Computed values

* ScNbGe (I4/mmm), (001) surface, 22.2 Å film: HSE12 theoretical band gap Eg 0.0 eV
* Rb₂MgCl₂Br₂(1 0 0) surface (I4/mmm), 5.0 Å film: vdW-DF-cx (remark: doubtful: it includes the strain energy of another functional's geometry) surface formation energy 0.3 J/m²
* RbPdF₆ (R-3m): PET-MAD-S 1.6 (machine-learned potential) average volume per atom 16 Å³/atom
* PdPt₇Sn (Imm2): SevenNet-l3i5 (machine-learned potential) average volume per atom 16 Å³/atom
* MgCd₅S₂Se₄ (R3), neutral missing cadmium atom (next to 4 Se), 24-atom cell: r2SCAN+D3(BJ)-ATM total spin magnetic moment of the cell 2 μB, maximum local spin moment 0.334 μB
* Mg₆NiO₈ (Fm-3m), neutral nickel antisite on the magnesium site, 30-atom cell: PBEsol+DMFT largest long-lived d-shell local moment in the paramagnetic state 1.863 μB, maximum instantaneous local moment of a d shell 1.899 μB
* Ti₃Ir₂RhIn₃ (P-62m): r2SCAN crystal density 10.66 g/cm³, mean NN distance 2.714 Å, cell length a 7.575 Å, lattice constant c 3.058 Å, average distance between Ti and its 13 nearest neighbours 2.944 Å
* V3Co (Pm-3n), Ir substituting for V, 1 in 24: r2SCAN+rVV10+SOC (remark: doubtful: it includes the strain energy of another functional's geometry) substitution energy -0.7 eV